Calculated properties

Calculations on pyridine adsorbed on bare IrO2(110) (coverage 0.83 per nm², intact) with vdW-DF2 (remark: the thin slab distorts) yield a shortest N-Ir bond length between adsorbate and surface of 2.14 Å.
Calculations on NH2NH adsorbed on Ir(111) precovered with 2.5 Me-amd per nm² (1.61 nm² cell, Me-amd: N,N'-dimethylacetamidinate) with rev-vdW-DF2 yield a minimum adsorbate–surface N–Ir distance of 2.11 Å, an adsorbate N–H bond length of 1.03 Å and a r(N–N) within the adsorbate of 1.45 Å.